Simulation summary

AlZnFe2Co4 [P4/mmm] (2 + 2 superlattice) was studied in DFT (PBEsol), where its ΔE_f equals -0.16 eV per atom.

Within revPBE+D3(BJ), Sn4S4Se3Te [P3m1] (remark: doubtful: it includes the strain energy of another functional's geometry) is found to have a ΔE_f of -0.44 eV per atom.

HfZrS2SeTe [Pm] (SL with (m, n) = (2, 2)) was studied in r2SCAN meta-GGA (remark: doubtful: it includes the strain energy of another functional's geometry), where its ΔE_f equals -1.54 eV per atom.

Within DFT (PBE), BaSrMg4Bi4 [P-3m1] (SL with (m, n) = (1, 1)) is found to have a ΔE_f of -0.61 eV per atom.

SbAsS2I2 [P2_1/m] (SL with (m, n) = (4, 4)) was studied in rev-vdW-DF2, where its ΔE_f equals -0.46 eV per atom.

Within DFT (PBE), Mg3Zn3SSe5 [Cm] (SL with (m, n) = (2, 2)) is found to have a ΔE_f of -0.99 eV per atom.

Within r2SCAN meta-GGA, Mo6AlIr [Pm-3] (1 + 1 superlattice) is found to have a ΔE_f of -0.18 eV per atom.

Within DFT (PBE), Co2Ir2NiCu3 [P2] (SL with (m, n) = (1, 1)) is found to have a ΔE_f of 0.11 eV per atom.

Within PBE+D3, ZnHgSTe [P3m1] (remark: doubtful: it includes the strain energy of another functional's geometry) is found to have a ΔE_f of -0.37 eV per atom.

Within r2SCAN meta-GGA, InBr [Cmcm] is found to have a ΔE_f of -0.86 eV per atom. Experiment gives it a formation enthalpy of -0.9007 eV/atom (298 K).

Nb3Hg [Pm-3n] was studied in DFT (PBEsol), where its ΔE_f equals 0.06 eV per atom.

Within DFT (PBEsol), InGaAl2AsP2Sb [Pm] (3 + 3 superlattice) is found to have a ΔE_f of -0.26 eV per atom.

Within DFT-LDA, FeCoPtNi [Pmmm] (remark: doubtful: it includes the strain energy of another functional's geometry) is found to have a ΔE_f of -0.05 eV per atom.

Within MS2, SnGeTeSe [Pm] (remark: doubtful: it includes the strain energy of another functional's geometry) is found to have a ΔE_f of -0.19 eV per atom.

Within DFT (PBE), ordered SnS0.5Se0.5 [P4/mmm] is found to have a ΔE_f of -0.41 eV per atom.

Within MACE-MPA-0 (machine-learned potential), a two-dimensional crystal of WTe2 (remark: doubtful: it includes the strain energy of another functional's geometry) is found to have a ΔE_f of -0.12 eV per atom.

Within SevenNet-l3i5+D3(BJ) (machine-learned potential), a two-dimensional crystal of Bi2Te3 is found to have a ΔE_f of -0.16 eV per atom.

AlW2 [Fmmm] was studied in DFT (PBE), where its ΔE_f equals 0.02 eV per atom.

Within DFT (PBE), TaTiCN [P3m1] is found to have a ΔE_f of -0.82 eV per atom.

YNbO4 [P2/c] was studied in SCAN (remark: doubtful: it includes the strain energy of another functional's geometry), where its ΔE_f equals -3.44 eV per atom.

Within PBE+D3(BJ), ZrSnSe4 [P2/m] is found to have a ΔE_f of -0.80 eV per atom.

HfZrGeSiS2 [Pmm2] (SL with (m, n) = (1, 1)) was studied in r2SCAN meta-GGA (remark: doubtful: it includes the strain energy of another functional's geometry), where its ΔE_f equals -1.29 eV per atom.

Mg6O4SeS [P-3m1] (SL with (m, n) = (2, 2)) was studied in SevenNet-l3i5 (machine-learned potential), where its ΔE_f equals -1.96 eV per atom.

Within WC, InGaSb2 [P3m1] (1 + 1 superlattice) (remark: doubtful: it includes the strain energy of another functional's geometry) is found to have a ΔE_f of -0.08 eV per atom.